Computed values

formula  case  functional  remark  result
Ta at the Σ7 (321)[-111] symmetric tilt grain boundary in bcc Mo  one segregated atom for every 0.93 nm² of boundary  r2SCAN meta-GGA  not checked against measurements  ΔE_seg,FS from substitutional bulk Mo, solute in as-cleaved position, negative if bound 0.07 eV
Si at the coincidence interface of Mo(110) with TiN(001)  one solute atom per 0.84 nm², matched at 12:10 surface cells, rotated by 26.2°, TiN strained by -1.9% and -4.1%  r2SCAN meta-GGA  not checked against measurements; an idealized interface, with no sites tried inside the TiN; the fracture surfaces are metastable  E_seg^FS, solute from a bulk substitutional site in Mo to the Mo fracture surface (negative = binding) -2.50 eV
interfacial Mg in the Mo(110)/Si3N4(0001) coincidence interface (beta polymorph of Si3N4)  1 solute per 1.05 nm², 15:2 surface unit cell match, twist angle 19.5°, Si3N4 strain 3.6% and 1.5%  r2SCAN meta-GGA  not checked against measurements; an idealized interface, with no sites tried inside the Si3N4; the fracture surfaces are metastable  E_seg^FS, solute from a bulk substitutional site in Mo to the Mo fracture surface (negative = binding) -1.24 eV